First-principles data

formula & space group & system & method & remark & net spin magnetisation per cell [Bohr magnetons] & maximum atom-resolved spin moment [Bohr magnetons] \\
\hline
BiSb3Se2Te4 & Cm, No. 8 & neutral Sb-site vacancy (site 3 of 3), cell size N_atoms = 30 & PBE+D3 & doubtful & 0.000 & 0.000 \\